Computed values

formula & symmetry & case & method & remark & surface formation energy [J m⁻²] \\
\hline
MgAg3ZnGa & P21/m & (1 0 0) surface, 14.8 Å thick film & HISS & doubtful: it includes the strain energy of another functional's geometry & 1.0 \\